Formula & Symmetry & Method & Formation energy [eV per atom] \\
\hline
Pb2Se5 & P1 & r2SCAN+rVV10 & -0.29 \\
glaserite-type Ru2NaRb3O8 & - & DFT (r2SCAN) & -1.47 \\
CuCa2SrF8 & P-1 & DFT (r2SCAN) & -3.59 \\
Ta3Bi2S6 & P63/mcm & DFT (r2SCAN) & -1.02 \\
BaOHBr & Pnma & DFT (r2SCAN) & -2.21 \\
NbCoBa4O8 & Cmmm & r2SCAN+U & -2.84 \\
BaHo2PdO5 & P4/mbm & DFT (r2SCAN) & -3.00 \\
TiCr2Te4 & C2/m & r2SCAN+rVV10 & -0.61 \\
HfS2 & R-3m & r2SCAN+rVV10 & -1.80 \\
Nb3Au & Pm-3n & DFT (r2SCAN) & -0.13 \\
YScB2O6 & R-3 & DFT (r2SCAN) & -3.31 \\
PdGdKO3 & C2/m & DFT (r2SCAN) & -2.17 \\